Computed values

At the r²SCAN level, A15 V3As (space group Pm-3n) (+1% biaxial strain in the (110) plane) shows a ΔE vs. the undeformed cell of 3.264 meV/atom and an average of the two in-plane principal stresses (tension taken as positive) of 3.956 GPa.
According to r²SCAN, Ge₂TiZrO₆ (space group P4/mmm, No. 123) has a ρ of 4.986 g/cm^3, an average nearest-neighbor distance of 2.123 Å, a length of lattice vector a of 5.617 Å, a cell length c of 4.015 Å and an average Ge-site bond length (12 nearest neighbors) of 2.819 Å.
According to LDA, Mn₃Co₃Pt₂ (space group P4mm, No. 99) (+2.4% uniaxial strain along [110], other dimensions held) (remark: not the ground state) has a DOS near E_F (about ±0.2 eV) of 1.096 states/eV per atom, a spin polarization near the Fermi level of -36.22 % and a maximum spin magnetic moment on a single atom of 3.555 Bohr magnetons.
At the GGA-PBEsol level, a two-dimensional crystal of WSeTe (+1.2% biaxial strain in its plane) shows a ΔE vs. the undeformed cell of 3.501 meV/atom and an average in-plane stress (tensile positive) of 1.441 N/m.
At the GGA-PBE level, ordered PbS₀.₅Se₀.₅ (space group P3m1, No. 156) shows a lowest zone-center optical phonon frequency (negative if imaginary) of 40.85 1/cm.
According to GGA-PBEsol, ordered CdS₀.₅Se₀.₅ (space group R3m, No. 160) has a theoretical lowest direct bandgap of 0.596 eV.
According to r2SCAN+D4, ordered GaTe₀.₅Se₀.₅ (space group P3̄m1, No. 164) (-3.6% uniaxial strain along [0001], other dimensions held) has a ΔE vs. the undeformed cell of 3.896 meV/atom and a uniaxial stress σ (positive in tension) of -1.252 GPa.
According to r²SCAN, Be₃CaO₄ (space group I4̄2m, No. 121) has a formation energy from the elements of -2.73 eV atom⁻¹.